{"formula": "the gas-phase dissociative electron attachment e⁻ + Cu(OAc) → Cu⁻ + OAc", "xc": "CCSD(T)//ωB97X-D3(BJ)", "remark": "not checked against measurements", "thermochemical reaction threshold ΔE(0 K) [eV]": 2.46}
{"formula": "gas-phase electron-impact dissociative ionization Au(C2H4) + e⁻ → C2H4⁺ + Au + 2e⁻", "xc": "PBE0-D3(BJ)//ωB97X-D3(BJ)", "remark": "not checked against measurements", "thermochemical reaction threshold ΔE(0 K) [eV]": 10.77}
{"formula": "electron-attachment-induced fragmentation of vapor-phase WOBr3 into WBr3⁻ and neutral O", "xc": "ωB97M-V//ωB97X-D3(BJ)", "remark": "not checked against measurements", "thermochemical reaction threshold ΔE(0 K) [eV]": 4.78}
{"formula": "gas-phase dissociative electron attachment e⁻ + AlMe2(OPh) → AlMe(OPh)⁻ + CH3", "xc": "ωB97M-V//ωB97X-D3(BJ)", "remark": "not checked against measurements", "thermochemical reaction threshold ΔE(0 K) [eV]": 2.15}
{"formula": "gas-phase dissociative ionization e⁻ + SnMe3(NHtBu) → SnMe2(NHtBu) + CH3⁺ + 2 e⁻", "xc": "ωB97M-V//ωB97X-D3(BJ)", "remark": "not checked against measurements", "thermochemical reaction threshold ΔE(0 K) [eV]": 12.62}
{"formula": "the gas-phase dissociative ionization e⁻ + Te(iPr)Cl → Te(iPr) + Cl⁺ + 2 e⁻", "xc": "r2SCAN-D4//ωB97X-D3(BJ)", "remark": "not checked against measurements; a structure keeps a stray imaginary mode", "thermochemical reaction threshold ΔE(0 K) [eV]": 15.72}
{"formula": "gas-phase ion-pair production with cation rearrangement (e⁻ + Si3Cl8 → SiCl3SiClSiCl3⁺ + Cl⁻ + e⁻)", "case": "parent molecule: octachlorotrisilane", "xc": "ωB97M-V//ωB97X-D3(BJ)", "remark": "not checked against measurements", "thermochemical reaction threshold ΔE(0 K) [eV]": 8.34}
{"formula": "gas-phase dissociative ionization e⁻ + Ti(NMe2)(OH)3 → Ti(NMe2)(OH)2⁺ + OH + 2 e⁻", "xc": "r2SCAN-D4//ωB97X-D3(BJ)", "remark": "not checked against measurements", "thermochemical reaction threshold ΔE(0 K) [eV]": 11.05}
{"formula": "the gas-phase dissociative ionization e⁻ + ZnCl(Me-amd) → ZnCl + Me-amd⁺ (rearranged) + 2 e⁻", "case": "Me-amd: N,N'-dimethylacetamidinato", "xc": "B2GP-PLYP-D3(BJ)//ωB97X-D3(BJ)", "remark": "not checked against measurements", "thermochemical reaction threshold ΔE(0 K) [eV]": 11.92}
{"formula": "gas-phase electron-impact dissociative ionization AlH(OSiH3) + e⁻ → H⁺ + Al(OSiH3) + 2e⁻", "xc": "B2GP-PLYP-D3(BJ)//ωB97X-D3(BJ)", "remark": "not checked against measurements", "thermochemical reaction threshold ΔE(0 K) [eV]": 14.98}
{"formula": "gas-phase electron-impact dissociative ionization PtF6 + e⁻ → F⁺ + PtF5 + 2e⁻", "xc": "B2GP-PLYP-D3(BJ)//ωB97X-D3(BJ)", "remark": "not checked against measurements", "thermochemical reaction threshold ΔE(0 K) [eV]": 19.60}
{"formula": "gas-phase dissociative electron attachment e⁻ + Nb(NtBu)F3 → NbF3⁻ + NtBu", "xc": "B2GP-PLYP-D3(BJ)//ωB97X-D3(BJ)", "remark": "not checked against measurements; a ground state's spin is unsure", "thermochemical reaction threshold ΔE(0 K) [eV]": 4.96}